With HSE06 hybrid DFT, we obtain for O on N's site with added H near the interface of Al2O3 on GaN(0001) (6.2 Å from the Al2O3/N-face GaN(000-1) interface (interface 2), on the GaN side) (remark: one site in one model; one charge is only metastable; the passivant doesn't stay bonded at the defect; this method missed its lab check) an Et − Ev (+2/+1), GaN of 3.38 eV.